Simulation summary

- amorphous InGaZnO4 of low density (5.53 g/cm³), Zn atom (bonded to 4 O and 1 H; to 4 O without the defect; 2.14 Å from the defect) at interstitial H (charge -1; as H on metal; nearest metals Ga at 1.7 Å, Zn at 1.8 Å, Zn at 2.1 Å, Zn at 3.3 Å and Ga at 3.7 Å): DFT-r2SCAN (remark: not checked against measurements; a learned potential made the glass; usually not the lowest form at this charge; includes a lasting rearrangement of the glass; without the cell's charged background, about 0.2 eV higher per unit of positive charge; with the core hole its sign may differ) initial-state contribution to the Zn 1s binding energy shift from the average over Zn atoms in the defect-free film -0.61 eV, initial-state Zn 1s core-level binding energy shift relative to the same atom in the defect-free structure 0.01 eV